Within r2SCAN+rVV10, monoclinic BaAg2SiTe2Se2 [#5] is found to have a conduction-band effective mass 16° off the bc-plane normal of 0.34 m_0, an electron effective mass along the b axis of 0.49 m_0 and an electron effective mass at 16° from the c axis of 0.54 m_0.
Within r2SCAN+U, Na2NiSnF8 [Cmmm] is found to have an effective mass of electrons along the crystallographic c axis of 0.74 m_0, an a-axis electron effective mass of 0.84 m_0 and an electron effective mass along the b axis of 0.91 m_0.
Within r2SCAN+rVV10, tetragonal Ba3P2 [#122] is found to have an in-plane (ab) electron effective mass of 1.9 m_0 and an effective mass of electrons along the crystallographic c axis of 0.38 m_0.
Within r2SCAN+rVV10, orthorhombic KTl2Cl3 [#71] is found to have an electron effective mass along the b axis of 0.47 m_0, an a-axis electron effective mass of 0.53 m_0 and an effective mass of electrons along the crystallographic c axis of 0.87 m_0.
orthorhombic C5H9NO4 [#72] was studied in r2SCAN+rVV10, where its a-axis electron effective mass equals 4.4 m_0, its electron effective mass along the b axis equals 13 m_0 and its effective mass of electrons along the crystallographic c axis equals 13 m_0.
Within DFT-r2SCAN, Ag2MgNpS4 [P2/m] is found to have an electron effective mass along the b axis of 2.6 m_0, an electron effective mass along a direction 6° from [10−1] of 6.7 m_0 and an electron effective mass along a direction 7° from [101] of 12 m_0.
Within r2SCAN+rVV10, monoclinic C3H4Cl2N4O4 [#9] is found to have an electron effective mass along a direction 11° from [101] of 4.3 m_0 and an electron effective mass along a direction 9° from [10−1] of 22 m_0.
Within r2SCAN+rVV10, monoclinic C9H12N2O [#4] is found to have an effective mass of electrons along the crystallographic c axis of 1.8 m_0 and an electron effective mass along the b axis of 2.7 m_0.
Within r2SCAN+U, MnSe2O5 [Pbcn] is found to have an effective mass of electrons along the crystallographic c axis of 0.94 m_0, an electron effective mass along the b axis of 1.4 m_0 and an a-axis electron effective mass of 2.3 m_0.
triclinic SrZnCr(PO4)2 [#2] was studied in r2SCAN+U, where its conduction-band effective mass 12° off the bc-plane normal equals 0.70 m_0, its effective electron mass at 26° to the b* axis equals 0.75 m_0 and its electron effective mass along a direction 16° from [01−1] equals 1.1 m_0.
triclinic C9H14CdN3NaO10 [#2] was studied in r2SCAN+rVV10, where its electron effective mass m_e* at 2° from a equals 4.9 m_0 and its effective electron mass at 8° to the b* axis equals 45 m_0.
orthorhombic BaSbO2At [#63] was studied in r2SCAN+rVV10, where its effective mass of electrons along the crystallographic c axis equals 0.60 m_0, its electron effective mass along the b axis equals 0.76 m_0 and its a-axis electron effective mass equals 0.95 m_0.
Within DFT-r2SCAN, orthorhombic Li4Ba3As4 [#71] is found to have an electron effective mass along the b axis of 0.20 m_0 and an a-axis electron effective mass of 0.65 m_0.
monoclinic Li2Cd2O3 [#12] was studied in DFT-r2SCAN, where its electron effective mass along the b axis equals 0.26 m_0, its electron effective mass m_e* at 12° from a equals 0.29 m_0 and its electron effective mass at 12° from c* equals 0.51 m_0.
CuFe(NO)(CN)5 [I4mm] was studied in DFT-r2SCAN, where its in-plane (ab) electron effective mass equals 41 m_0.
triclinic SiH3Te [#2] was studied in r2SCAN+rVV10, where its electron effective mass along the b axis equals 0.030 m_0, its electron effective mass along a direction 20° from [10−1] equals 14 m_0 and its electron effective mass along a direction 5° from [101] equals 23 m_0.
monoclinic C3H5LiO2 [#14] was studied in r2SCAN+rVV10, where its electron effective mass along the b axis equals 2.5 m_0, its out-of-plane (⊥ ab) electron effective mass m* equals 3.0 m_0 and its a-axis electron effective mass equals 39 m_0.
Within DFT-r2SCAN, tetragonal NaSr2DyF8 [#119] is found to have an in-plane (ab) electron effective mass of 0.55 m_0 and an effective mass of electrons along the crystallographic c axis of 0.54 m_0.
triclinic C12H8Hg2I4N6 [#2] was studied in r2SCAN+rVV10, where its electron effective mass along a direction 2° from [1−10] equals 24 m_0.
Within DFT-r2SCAN, monoclinic PdAu2F8 [#14] is found to have an electron effective mass at 2° from c* of 2.6 m_0, an electron effective mass along the b axis of 6.4 m_0 and an electron effective mass m_e* at 2° from a of 27 m_0.
Within r2SCAN+U, monoclinic Na3FeIn2O6 [#12] is found to have an electron effective mass along the b axis of 0.78 m_0, an a-axis electron effective mass of 0.90 m_0 and an out-of-plane (⊥ ab) electron effective mass m* of 2.5 m_0.
orthorhombic LiH2PO4 [#33] was studied in DFT-r2SCAN, where its a-axis electron effective mass equals 0.55 m_0, its electron effective mass along the b axis equals 0.56 m_0 and its effective mass of electrons along the crystallographic c axis equals 0.58 m_0.
monoclinic RbNdP4O12 [#14] was studied in DFT-r2SCAN, where its electron effective mass at 10° from c* equals 0.57 m_0, its electron effective mass along the b axis equals 0.60 m_0 and its electron effective mass m_e* at 10° from a equals 0.63 m_0.
monoclinic Li4ZnMnO6 [#5] was studied in r2SCAN+U, where its electron effective mass m_e* at 2° from a equals 2.7 m_0, its electron effective mass along the b axis equals 2.8 m_0 and its electron effective mass at 2° from c* equals 17 m_0.
tetragonal LaCeMo2O8 [#82] was studied in r2SCAN+U, where its in-plane (ab) electron effective mass equals 2.9 m_0 and its effective mass of electrons along the crystallographic c axis equals 4.6 m_0.
rhombohedral CsCl3 [#166] was studied in r2SCAN+rVV10, where its in-plane (ab) electron effective mass equals 16 m_0 and its effective mass of electrons along the crystallographic c axis equals 0.41 m_0.
Within DFT-r2SCAN, monoclinic La2MgTcO6 [#12] is found to have a conduction-band effective mass 9° off the bc-plane normal of 2.5 m_0, an electron effective mass at 9° from the c axis of 4.2 m_0 and an electron effective mass along the b axis of 4.2 m_0.
RbTlPu2Cl8 [P2/m] was studied in r2SCAN+rVV10, where its electron effective mass along the b axis equals 30 m_0.
orthorhombic AgCr(SeO3)2 [#33] was studied in r2SCAN+U, where its effective mass of electrons along the crystallographic c axis equals 0.87 m_0, its electron effective mass along the b axis equals 0.91 m_0 and its a-axis electron effective mass equals 1.6 m_0.
Within DFT-r2SCAN, monoclinic Na3Sr2TcO6 [#12] is found to have an electron effective mass at 3° from the c axis of 17 m_0.
Within r2SCAN+rVV10, orthorhombic Rb5AsS4F2 [#38] is found to have an a-axis electron effective mass of 0.70 m_0, an electron effective mass along the b axis of 1.2 m_0 and an effective mass of electrons along the crystallographic c axis of 1.8 m_0.
Within r2SCAN+rVV10, Ba2CuTeS5 [Cmc21] is found to have an a-axis electron effective mass of 0.86 m_0, an effective mass of electrons along the crystallographic c axis of 1.2 m_0 and an electron effective mass along the b axis of 13 m_0.